Computed values

GeBi2Se4 (#166), -0.8% (0001) biaxial strain by PBEsol → lattice strain perpendicular to the (0001) planes 1.002 %
GaAs5Se6Te3 (#156), -3% (0001) biaxial strain by r2SCAN+D3(BJ) → lattice strain perpendicular to the (0001) planes 3.102 %
MgZn2O3 (#164), +1.6% (0001) biaxial strain by HSE06 → lattice strain perpendicular to the (0001) planes -1.031 %
Sr2PtAl (#160), -1.2% (0001) biaxial strain by r2SCAN → lattice strain perpendicular to the (0001) planes 0.905 %